Task: estimate the HSE result for GeSi3 (P3m1) (+1% biaxial strain in the (10-10) plane).
Answer: computed smallest direct gap 1.226 eV

Q: What does GGA-PBE give for rhombohedral silver yttrium sulfide AgYS2 (R-3m)?
A: The computed smallest direct gap is 2.249 eV.

Task: estimate the HSE06@PBE result for MgB2Br8 (P-3m1) (at 4 GPa).
Answer: computed smallest direct gap 2.797 eV

Q: What does HSE06@PBE give for monoclinic Ge2SiN4 (Pm)?
A: The computed smallest direct gap is 4.406 eV.